Simulation summary

1. TiN (space group Fm-3m), dissolved Rh, rich limits set by the pure elements or spontaneous vacancies, ignoring other compounds: optB86b-vdW on r²SCAN geometries (remark: the same calculation in r2SCAN missed its lab check) equilibrium activation energy Q for diffusion via Ti vacancies in the Ti-rich limit, measured from its lowest-energy site 6.20 eV, activation energy for N-vacancy-mediated diffusion at equilibrium under Ti-rich conditions, referenced to the most stable site 3.32 eV, activation energy for Ti-vacancy-mediated diffusion at equilibrium under N-rich conditions, referenced to the most stable site 2.60 eV, equilibrium activation energy Q for diffusion via N vacancies in the N-rich limit, measured from its lowest-energy site 9.79 eV
2. a-In–Ga–Zn–O with cation ratio In:Ga:Zn = 1:4:1, O atom (bonded to 1 In, 1 Ga and 1 Zn; 3.74 Å from the defect) at an O vacancy (charge 0; the missing O was bonded to 1 In and 2 Ga; nearest metals Ga at 1.3 Å, In at 1.9 Å, Ga at 2.0 Å, Zn at 3.3 Å and Ga at 3.4 Å): HSE06 on r²SCAN geometries (remark: such values missed their lab check; a learned potential made the glass) nuclear quadrupole coupling constant C_Q of ¹⁷O 5.62 MHz